r2SCAN+D3(BJ) predicts that LuInOS (Cmme) has a density of states within about 0.2 eV of the Fermi level of 0.234 states/eV per atom.

mBEEF predicts that La3In2Ga (P-3m1) (under uniaxial strain of -1.5% in the [11-20] direction) has a density of states within about 0.2 eV of the Fermi level of 0.577 states/eV per atom.